Relaxed structures from a DFT study of P on B's site at the B core of the 30° Shockley partial in BAs (F-43m)

They can include metastable forms and reference structures, such as a clean host or a free molecule. Learned potentials proposed many of the starting structures, and made any amorphous part.

The defect in the dipole's cell (As288B287P, charge -2), relaxed in r2SCAN:
576
Lattice="18.0959 -16.6167 0.8433 17.1672 16.6167 -0.6945 0 0 13.5337" pbc="T T T"
As 10.55 7.95 -0.266
B 12.524 8.639 -0.171
B 24.256 8.645 -0.201
As 12.541 10.725 -0.157
As 14.519 5.174 -0.11
As 20.392 5.179 -0.081
B 16.475 5.866 -0.086
B 22.331 5.878 -0.122
As 16.461 7.938 -0.104
As 22.315 7.941 -0.138
B 18.416 8.627 -0.097
As 18.427 10.699 -0.08
B 14.52 11.401 -0.095
B 20.379 11.388 -0.096
As 18.502 2.412 -0.008
B 14.566 3.101 -0.049
B 20.436 3.11 -0.029
As 14.572 13.477 -0.036
As 20.414 13.461 -0.045
B 16.546 14.167 -0.006
As 16.662 -0.355 0.093
B 12.767 0.321 0.101
B 18.587 0.339 0.078
B 22.643 -2.416 0.233
As 10.84 -0.38 0.159
B 10.919 -2.46 0.261
As 24.709 -5.854 0.383
B 9.045 -5.268 0.42
As 9.018 -3.225 0.411
As 26.7 -2.996 0.423
As 7.089 -5.924 0.505
B 26.681 -5.117 0.473
B 5.193 -2.466 0.609
B 28.754 -2.347 0.705
As 5.269 -0.368 0.735
As 28.984 -0.267 0.823
B 3.367 0.341 0.814
As 34.774 -0.355 0.954
B 32.863 0.349 0.98
As 3.552 2.427 0.997
B 5.554 3.107 1.073
As 5.595 5.185 1.154
B 29.134 3.145 1.266
As 29.14 5.211 1.312
B 7.58 5.851 1.318
B 9.562 8.667 1.39
As 9.626 2.342 1.501
As 27.179 2.576 1.52
As 11.556 5.16 1.498
B 25.246 5.906 1.461
As 13.511 7.944 1.537
As 25.238 7.956 1.458
B 11.593 3.075 1.569
B 23.348 3.124 1.613
As 17.465 5.174 1.616
As 23.314 5.192 1.559
B 13.521 5.863 1.56
B 19.41 5.865 1.609
As 19.392 7.933 1.591
B 15.477 8.63 1.581
B 21.338 8.621 1.564
As 15.491 10.706 1.599
As 21.34 10.684 1.579
B 17.455 11.394 1.62
As 15.572 2.409 1.666
As 21.422 2.419 1.667
B 17.513 3.104 1.669
As 17.498 13.468 1.674
B 19.455 14.162 1.669
As 15.798 -14.178 1.834
B 17.754 -13.478 1.832
As 13.766 -0.364 1.796
As 19.585 -0.353 1.776
As 25.198 -0.359 1.815
B 15.685 0.336 1.772
B 21.514 0.347 1.755
As 17.799 -11.407 1.899
B 13.917 -10.712 1.948
B 19.76 -10.717 1.919
As 19.775 -8.644 1.948
B 15.863 -7.952 1.943
As 15.845 -5.884 1.934
B 17.791 -5.191 1.925
As 11.911 -3.146 1.942
As 17.743 -3.12 1.879
B 13.838 -2.438 1.885
B 19.687 -2.426 1.88
B 9.831 0.29 1.854
As 13.916 -8.646 1.972
B 21.738 -7.958 1.993
As 21.725 -5.883 1.979
B 11.947 -5.217 1.987
B 23.685 -5.191 2.042
As 23.636 -3.12 1.979
B 25.589 -2.392 2.031
As 25.692 -8.664 2.14
B 10.028 -7.998 2.071
As 10.021 -5.954 2.074
B 8.058 -2.58 2.147
As 27.671 -5.845 2.207
B 6.114 -5.254 2.222
As 6.121 -3.201 2.264
B 29.655 -5.173 2.364
As 29.693 -3.083 2.414
As 8.059 -0.569 2.445
B 6.245 0.322 2.446
B 31.698 -2.43 2.502
As 2.377 -0.359 2.483
B 0.463 0.346 2.525
P 27.155 0.458 2.451
As 31.859 -0.344 2.649
B 29.95 0.353 2.668
As 6.535 2.384 2.771
As 30.069 2.443 2.916
B 28.168 5.906 3.036
B 8.572 3.023 3.094
As 8.573 5.132 3.058
As 10.549 7.952 3.116
B 26.186 3.279 3.196
As 26.198 5.291 3.158
B 10.55 5.852 3.152
As 22.317 7.935 3.243
B 12.522 8.643 3.211
B 24.262 8.622 3.179
As 12.536 10.731 3.225
As 12.627 2.396 3.305
As 24.301 2.454 3.322
B 14.574 3.102 3.333
As 14.522 5.175 3.272
As 20.395 5.176 3.302
B 16.477 5.866 3.296
B 22.335 5.873 3.261
As 16.461 7.938 3.277
B 18.416 8.626 3.285
As 18.426 10.698 3.301
B 14.515 11.404 3.29
B 20.378 11.386 3.285
As 14.559 13.481 3.35
As 20.409 13.458 3.334
As 18.505 2.411 3.375
B 20.439 3.107 3.355
B 16.535 14.167 3.381
As 18.704 -14.18 3.511
B 20.681 -13.481 3.539
As 10.898 -0.386 3.54
As 16.673 -0.355 3.477
As 22.414 -0.346 3.511
B 12.799 0.325 3.473
B 18.602 0.339 3.463
B 24.285 0.365 3.483
B 14.844 -13.473 3.559
As 14.877 -11.405 3.621
As 20.733 -11.409 3.611
B 16.828 -10.713 3.603
As 16.838 -8.643 3.631
B 18.792 -7.953 3.637
As 18.775 -5.882 3.628
B 14.865 -5.195 3.627
As 14.821 -3.126 3.582
As 20.676 -3.122 3.602
B 10.937 -2.473 3.64
B 16.756 -2.428 3.559
B 22.619 -2.418 3.631
B 22.71 -10.73 3.678
As 11.003 -8.663 3.745
As 22.729 -8.647 3.702
B 12.943 -7.959 3.678
As 12.927 -5.895 3.67
B 20.728 -5.194 3.652
B 24.703 -7.957 3.799
As 24.703 -5.86 3.769
B 9.056 -5.307 3.787
As 9.046 -3.278 3.779
As 26.678 -3.022 3.812
As 7.094 -5.941 3.884
B 26.676 -5.133 3.855
B 5.184 -2.468 3.987
B 28.712 -2.377 4.111
As 5.238 -0.366 4.11
B 3.346 0.346 4.187
As 34.738 -0.355 4.352
As 28.961 -0.307 4.409
B 32.812 0.35 4.389
B 27.104 0.598 4.383
As 3.55 2.429 4.379
B 5.559 3.1 4.462
As 5.596 5.18 4.538
B 29.128 3.189 4.654
As 29.142 5.234 4.701
B 7.582 5.849 4.703
As 27.183 2.579 4.823
B 9.561 8.662 4.775
As 9.647 2.352 4.882
B 11.606 3.085 4.95
As 11.562 5.165 4.879
B 13.525 5.865 4.941
B 25.237 5.922 4.88
As 13.514 7.944 4.918
As 25.234 7.966 4.866
B 21.34 8.623 4.945
B 23.33 3.133 5.01
As 17.466 5.175 4.999
As 23.307 5.199 4.954
B 19.411 5.866 4.991
As 19.394 7.934 4.973
B 15.48 8.63 4.962
As 15.494 10.705 4.979
As 21.344 10.686 4.958
B 17.458 11.392 5
B 19.46 14.162 5.049
As 25.416 -0.293 5.138
As 15.573 2.409 5.05
As 21.409 2.421 5.065
B 17.514 3.104 5.053
As 17.503 13.465 5.053
As 15.783 -14.178 5.229
B 17.745 -13.478 5.221
As 8.077 -0.573 5.192
As 13.769 -0.363 5.183
As 19.56 -0.353 5.19
B 9.897 0.301 5.204
B 15.688 0.337 5.156
B 21.47 0.348 5.183
As 17.794 -11.407 5.285
B 13.916 -10.7 5.334
B 19.758 -10.716 5.305
As 19.775 -8.642 5.333
B 15.863 -7.949 5.329
As 15.844 -5.882 5.321
B 17.789 -5.191 5.312
As 11.915 -3.147 5.329
As 17.738 -3.12 5.268
B 13.841 -2.438 5.269
B 19.678 -2.426 5.272
As 13.918 -8.64 5.359
B 21.74 -7.953 5.378
As 21.731 -5.874 5.364
B 11.948 -5.217 5.371
B 23.695 -5.174 5.426
As 23.658 -3.091 5.363
B 25.621 -2.356 5.419
As 25.692 -8.667 5.525
B 10.027 -7.996 5.462
As 10.022 -5.953 5.462
B 8.077 -2.583 5.473
As 27.668 -5.851 5.594
B 6.119 -5.248 5.598
As 6.132 -3.193 5.634
B 29.652 -5.182 5.752
As 29.684 -3.095 5.822
B 6.316 0.304 5.797
B 31.689 -2.433 5.897
As 2.388 -0.36 5.86
B 0.479 0.346 5.898
As 31.816 -0.343 6.081
As 6.56 2.37 6.15
B 29.877 0.384 6.176
As 30.04 2.463 6.317
As 8.578 5.129 6.44
B 28.169 5.908 6.428
B 8.584 3.019 6.478
As 26.224 5.228 6.545
B 10.553 5.85 6.534
As 10.552 7.948 6.499
B 26.241 3.162 6.578
B 22.328 5.883 6.647
As 22.315 7.945 6.629
B 12.526 8.636 6.592
B 24.255 8.651 6.566
As 12.544 10.72 6.606
As 12.624 2.398 6.691
As 24.325 2.449 6.696
B 14.572 3.103 6.717
B 20.429 3.113 6.744
As 14.523 5.176 6.655
As 20.39 5.182 6.688
B 16.478 5.866 6.679
As 16.463 7.938 6.66
B 18.419 8.627 6.667
As 18.431 10.699 6.683
B 14.522 11.397 6.67
B 20.384 11.389 6.666
As 14.574 13.471 6.729
As 20.422 13.462 6.713
B 24.442 0.381 6.825
As 18.497 2.413 6.764
B 16.549 14.165 6.758
As 18.712 -14.181 6.892
B 20.686 -13.482 6.923
B 16.749 -2.427 6.947
As 10.865 -0.38 6.919
As 16.655 -0.354 6.871
As 22.511 -0.338 6.868
B 12.776 0.325 6.852
B 18.576 0.34 6.858
B 14.831 -13.472 6.951
As 14.872 -11.402 7.009
As 20.736 -11.41 6.995
B 16.827 -10.712 6.989
As 16.838 -8.641 7.016
B 18.793 -7.951 7.021
As 18.778 -5.878 7.012
B 14.862 -5.194 7.013
B 20.733 -5.187 7.036
As 14.815 -3.124 6.971
As 20.686 -3.114 6.984
B 10.932 -2.461 7.018
B 22.636 -2.411 7.012
B 22.713 -10.731 7.062
As 10.998 -8.657 7.137
As 22.731 -8.647 7.085
B 12.94 -7.956 7.065
As 12.922 -5.892 7.058
B 24.704 -7.955 7.182
As 24.705 -5.858 7.153
B 9.05 -5.27 7.162
B 26.677 -5.133 7.242
As 9.033 -3.228 7.154
As 26.68 -3.021 7.203
As 7.091 -5.919 7.268
B 5.202 -2.466 7.367
B 28.707 -2.374 7.523
As 5.298 -0.369 7.489
B 3.386 0.339 7.551
As 34.778 -0.358 7.718
B 32.867 0.348 7.755
As 3.564 2.422 7.756
B 5.571 3.09 7.841
As 28.855 -0.293 7.887
As 5.602 5.175 7.918
B 29.116 3.184 8.064
As 29.138 5.232 8.094
B 7.585 5.848 8.084
B 25.239 5.932 8.239
As 25.233 7.976 8.233
B 9.565 8.66 8.157
As 9.644 2.348 8.268
As 27.179 2.53 8.286
B 11.6 3.085 8.336
As 11.561 5.165 8.264
As 23.311 5.203 8.33
B 13.525 5.864 8.325
As 13.516 7.942 8.302
B 15.482 8.629 8.345
B 21.34 8.629 8.331
As 21.346 10.692 8.344
As 15.567 2.41 8.437
As 21.421 2.424 8.439
B 17.508 3.105 8.439
B 23.345 3.136 8.385
As 17.463 5.176 8.384
B 19.409 5.869 8.377
As 19.393 7.937 8.358
As 15.499 10.703 8.362
B 17.463 11.392 8.382
As 17.515 13.466 8.434
B 19.473 14.163 8.429
As 8.045 -0.545 8.492
B 15.667 0.338 8.545
B 21.504 0.35 8.535
As 15.8 -14.178 8.606
B 17.757 -13.477 8.6
As 13.741 -0.36 8.574
As 19.579 -0.35 8.554
As 25.385 -0.294 8.563
B 9.864 0.297 8.585
As 17.8 -11.406 8.667
B 13.914 -10.7 8.723
B 19.762 -10.715 8.687
As 13.917 -8.638 8.744
As 19.777 -8.641 8.716
B 15.863 -7.947 8.713
As 15.844 -5.88 8.705
As 21.733 -5.875 8.747
B 17.79 -5.188 8.695
As 11.9 -3.137 8.716
As 17.741 -3.117 8.65
As 23.659 -3.095 8.747
B 13.829 -2.434 8.655
B 19.684 -2.423 8.652
B 10.02 -7.971 8.846
B 21.742 -7.953 8.761
As 10.009 -5.919 8.848
B 11.941 -5.205 8.756
B 23.695 -5.175 8.81
B 25.613 -2.359 8.806
As 25.694 -8.667 8.906
B 8.071 -2.53 8.861
B 27.168 0.569 8.948
As 27.677 -5.856 8.975
B 6.121 -5.238 8.987
As 6.141 -3.184 9.021
B 29.666 -5.196 9.13
As 29.713 -3.118 9.194
As 2.425 -0.36 9.232
B 6.347 0.304 9.22
B 31.719 -2.444 9.27
B 0.516 0.344 9.27
As 31.927 -0.358 9.426
B 30.044 0.343 9.486
As 6.558 2.37 9.539
As 30.092 2.445 9.682
As 8.577 5.13 9.823
B 28.167 5.926 9.809
B 8.576 3.024 9.86
B 26.21 3.287 9.941
As 26.205 5.293 9.919
B 10.551 5.852 9.919
As 10.552 7.95 9.885
As 14.519 5.175 10.041
B 22.333 5.881 10.029
As 16.462 7.939 10.045
As 22.317 7.944 10.013
B 12.528 8.635 9.977
B 24.261 8.64 9.952
As 12.548 10.717 9.991
As 12.614 2.395 10.078
As 18.503 2.414 10.144
As 24.324 2.459 10.074
B 14.564 3.101 10.103
B 20.437 3.111 10.122
As 20.394 5.181 10.07
B 16.475 5.866 10.065
B 18.417 8.629 10.052
As 18.43 10.701 10.068
B 14.527 11.395 10.053
B 20.384 11.392 10.053
As 14.586 13.467 10.112
As 20.425 13.465 10.1
B 16.562 14.165 10.139
As 16.662 -0.353 10.248
B 18.593 0.341 10.232
B 24.361 0.369 10.202
As 18.724 -14.182 10.27
B 14.86 -13.47 10.328
B 20.695 -13.484 10.3
B 16.75 -2.425 10.328
As 10.812 -0.38 10.306
As 22.472 -0.337 10.253
B 12.741 0.323 10.251
As 14.884 -11.401 10.389
As 20.741 -11.411 10.375
B 16.834 -10.709 10.37
B 22.717 -10.731 10.441
As 16.842 -8.639 10.398
B 12.941 -7.947 10.448
B 18.796 -7.949 10.404
As 12.921 -5.885 10.439
As 18.78 -5.878 10.394
B 14.861 -5.19 10.395
B 20.734 -5.187 10.418
As 14.813 -3.121 10.352
As 20.687 -3.115 10.366
B 10.915 -2.453 10.408
B 22.634 -2.409 10.394
As 10.999 -8.643 10.516
As 22.734 -8.646 10.466
As 24.712 -5.857 10.534
B 24.707 -7.955 10.565
B 9.036 -5.234 10.561
B 26.688 -5.135 10.621
As 9.004 -3.175 10.554
As 26.706 -3.029 10.573
As 7.092 -5.92 10.656
B 5.205 -2.462 10.756
B 27.259 0.556 10.779
B 28.753 -2.396 10.877
As 5.324 -0.375 10.882
B 3.405 0.337 10.941
As 34.819 -0.358 11.092
As 29.045 -0.327 11.121
B 32.928 0.345 11.123
As 3.565 2.422 11.139
B 5.564 3.1 11.22
As 5.6 5.18 11.301
B 29.151 3.183 11.409
As 27.23 2.5 11.508
As 29.15 5.228 11.46
B 7.583 5.85 11.468
B 9.564 8.665 11.542
As 9.621 2.343 11.648
As 11.555 5.161 11.649
B 25.244 5.918 11.638
As 25.236 7.968 11.633
B 11.587 3.078 11.72
As 23.312 5.2 11.716
B 13.521 5.863 11.711
As 13.513 7.942 11.688
As 19.392 7.936 11.742
B 15.479 8.629 11.731
B 21.338 8.626 11.715
As 15.497 10.704 11.749
As 21.343 10.69 11.729
As 25.541 -0.282 11.811
As 15.568 2.409 11.818
As 21.42 2.423 11.823
B 17.51 3.104 11.82
B 23.345 3.133 11.762
As 17.463 5.175 11.767
B 19.409 5.868 11.759
B 17.461 11.393 11.769
As 17.51 13.467 11.822
B 19.469 14.163 11.817
As 19.577 -0.351 11.944
B 15.671 0.337 11.923
B 21.498 0.35 11.921
As 15.819 -14.182 11.985
B 17.767 -13.476 11.98
As 17.805 -11.405 12.049
As 17.742 -3.118 12.031
B 13.828 -2.434 12.038
B 19.684 -2.424 12.033
As 13.744 -0.361 11.95
B 9.788 0.292 11.97
B 13.921 -10.698 12.098
B 19.766 -10.714 12.069
As 13.92 -8.637 12.123
As 19.781 -8.639 12.098
B 21.746 -7.95 12.143
B 15.865 -7.946 12.094
As 15.845 -5.88 12.085
As 21.738 -5.87 12.127
B 11.94 -5.205 12.14
B 17.791 -5.188 12.076
As 11.898 -3.136 12.096
As 23.679 -3.083 12.121
B 10.021 -7.974 12.229
As 10.008 -5.921 12.229
B 23.704 -5.168 12.189
B 25.647 -2.346 12.167
As 25.695 -8.665 12.291
B 8.05 -2.528 12.293
As 27.676 -5.847 12.361
B 6.116 -5.242 12.373
As 6.13 -3.189 12.412
B 29.666 -5.19 12.511
As 29.717 -3.111 12.578
B 31.723 -2.437 12.646
As 2.418 -0.359 12.624
B 6.265 0.321 12.602
As 8.075 -0.538 12.688
B 0.506 0.344 12.666
As 31.942 -0.354 12.77
B 30.079 0.354 12.783
As 6.535 2.38 12.922
As 30.09 2.428 13.042
B 8.566 3.019 13.244
As 8.572 5.128 13.209
B 28.176 5.897 13.18
B 26.256 3.104 13.291
As 26.24 5.198 13.291
B 10.547 5.85 13.303
As 24.333 2.443 13.447
B 24.487 0.39 13.518
As 12.617 2.392 13.458
As 22.534 -0.343 13.605
As 18.721 -14.181 13.657
B 14.854 -13.47 13.7
B 20.692 -13.484 13.685
As 14.816 -3.125 13.732
As 20.69 -3.114 13.744
B 16.751 -2.428 13.709
As 14.884 -11.403 13.767
As 20.739 -11.411 13.759
B 16.833 -10.71 13.751
B 22.715 -10.728 13.825
As 16.842 -8.64 13.779
B 12.941 -7.959 13.828
B 18.796 -7.95 13.786
As 12.922 -5.894 13.819
As 18.78 -5.878 13.776
B 14.862 -5.195 13.777
B 20.736 -5.188 13.799
As 10.999 -8.665 13.893
As 22.733 -8.645 13.85
B 24.706 -7.952 13.948
